Simulation summary

triclinic C<sub>28</sub>H<sub>22</sub>CuN<sub>8</sub>O<sub>6</sub> (P-1) by r2SCAN+rVV10 -> other spins edge below the valence band top 0.07 eV, other spins edge above the conduction band bottom 1.23 eV
RbCuMn2Cl7 (I-4m2) by r2SCAN+U -> site moments (Cu) -0.52 μB, site moments (Mn) 4.42 μB
monoclinic CaCo(PO<sub>4</sub>)<sub>2</sub> (C2/m) by r2SCAN+U -> states at the Fermi level per eV per atom of its element (Ca 3d) 0.022, states at the Fermi level per eV per atom of its element (Co 3d) 0.24, states at the Fermi level per eV per atom of its element (P 3p) 0.006, states at the Fermi level per eV per atom of its element (O 2p) 0.34
cubic CoPd<sub>7</sub> (Fm-3m) by r2SCAN -> elastic constant (C11) 236 GPa, elastic constant (C12) 154 GPa, elastic constant (C44) 88.7 GPa
monoclinic Sc<sub>2</sub>PuCl<sub>6</sub> (C2/m) by r2SCAN+rVV10 -> field gradient Vzz (Sc) -1.03 ×10²¹ V/m², field gradient's asymmetry (Sc) 0.31, quadrupole coupling size (Sc) 5.48 MHz, highest NQR line (Sc) 1.16 MHz
yttrium manganese tin germanide YMn₆Sn₄Ge₂ (P6/mmm, hexagonal) by r2SCAN -> elastic constant (C11) 127 GPa, elastic constant (C12) 16.3 GPa, elastic constant (C13) 33.8 GPa, elastic constant (C33) 188 GPa, elastic constant (C44) 53.3 GPa
tetragonal Ir<sub>2</sub>ZrIn (I4/mmm), recoil-free γ-ray resonance absorption by iridium-193 by r2SCAN -> isomer shift against Ir metal (Ir) -0.15 mm/s
Ba2CaUS6 (P21/c) by r2SCAN+rVV10 -> mean Bader basin volume (Ba) 27.3 Å³, mean Bader basin volume (Ca) 12.9 Å³, mean Bader basin volume (U) 17.0 Å³, mean Bader basin volume (S) 31.2 Å³
orthorhombic Mn<sub>2</sub>Pd<sub>6</sub>Cu (Fmmm) by r2SCAN -> field gradient Vzz (Mn) -1.09 ×10²¹ V/m², field gradient's asymmetry (Mn) 0.12, quadrupole coupling size (Mn) 8.69 MHz, highest NQR line (Mn) 2.60 MHz, field gradient Vzz (Cu) -1.60 ×10²¹ V/m², field gradient's asymmetry (Cu) 0.37
tetragonal RbMnSe<sub>2</sub> (I-4m2) by r2SCAN+rVV10 -> bulk modulus 33 GPa
tetragonal Ag<sub>2</sub>ZnAl (P4/mmm) by r2SCAN -> field gradient Vzz (Ag) 0.37 ×10²¹ V/m², field gradient's asymmetry (Ag) 0.09, field gradient Vzz (Zn) -0.48 ×10²¹ V/m², field gradient's asymmetry (Zn) 0.00, quadrupole coupling size (Zn) 1.43 MHz, highest NQR line (Zn) 0.428 MHz
ferruccite (NaBF4) (Cmcm) by r2SCAN -> electron density of states mass 0.63 m_e, effective density of conduction states at 300 K 1.3e+19 per cm³, distance to the next conduction band 2.94 eV, hole mass 8.0 m_e, hole density of states mass 12 m_e, effective density of valence states at 300 K 1.1e+21 per cm³
rhombohedral Rb<sub>2</sub>MgVBr<sub>6</sub> (R-3m) by r2SCAN+U+rVV10 -> volume 29.9 Å³ per atom
monoclinic Sc<sub>4</sub>Ta<sub>2</sub>C<sub>3</sub>S<sub>3</sub> (C2/c) by r2SCAN -> states at Fermi level with spin-orbit coupling 0.37 per eV per atom, cohesive energy with spin-orbit coupling 6.62 eV/atom
orthorhombic KSCN by r2SCAN -> field gradient Vzz (N) -4.47 ×10²¹ V/m², field gradient's asymmetry (N) 0.03, quadrupole coupling size (N) 2.21 MHz, highest NQR line (N) 1.67 MHz, field gradient Vzz (S) 21.8 ×10²¹ V/m², field gradient's asymmetry (S) 0.01
monoclinic SrGaF<sub>5</sub> (C2/c) by r2SCAN -> electron density of states mass 0.58 m_e, effective density of conduction states at 300 K 1.1e+19 per cm³, distance to the next conduction band 2.73 eV, hole mass 16 m_e, hole density of states mass 15 m_e, effective density of valence states at 300 K 1.4e+21 per cm³
monoclinic BiInAl<sub>2</sub>S<sub>6</sub> (C2/c) by r2SCAN -> quadrupole coupling size (In) 211 MHz, highest NQR line (In) 34.9 MHz, field gradient Vzz (Al) -0.42 ×10²¹ V/m², field gradient's asymmetry (Al) 0.95, quadrupole coupling size (Al) 1.50 MHz, highest NQR line (Al) 0.399 MHz
Na2Cr2SiS6 (C2/m) by r2SCAN -> volume 18.9 Å³ per atom
Y5Au2Bi (I4/mcm) by r2SCAN -> interband ε2 (3 eV) 9.0, interband ε2 (5 eV) 7.2
cubic NiPtCuIn (F-43m) by r2SCAN -> states at Fermi level with spin-orbit coupling 0.47 per eV per atom
yttrium gold telluride Y₄AuTe₃ (Cmmm, orthorhombic) by r2SCAN+rVV10 -> colour CIELAB (L*) 61, colour CIELAB (a*) 3, colour CIELAB (b*) 3, colour CIELAB (C*) 4
hexagonal Ba<sub>3</sub>Sr<sub>3</sub>As<sub>2</sub>P<sub>4</sub> (P-62m) by r2SCAN+rVV10 -> field gradient Vzz (P) 11.5 ×10²¹ V/m², field gradient's asymmetry (P) 0.00
hexagonal Rb<sub>3</sub>TcF<sub>8</sub> (P6<sub>3</sub>mc) by r2SCAN -> hole mass (in the ab plane) 46 m_e
orthorhombic Sc<sub>6</sub>AsS<sub>4</sub> (Cmcm) by r2SCAN -> unscreened plasma energy of free electrons 2.37 eV, least unscreened plasma energy over polarisations 2.13 eV, lowest plasmon 18.93 eV, plasmonic quality −ε1/ε2 at 633 nm 0.59, sunlight absorbed by an opaque piece 44 %, daylight through a 10 nm film 51 %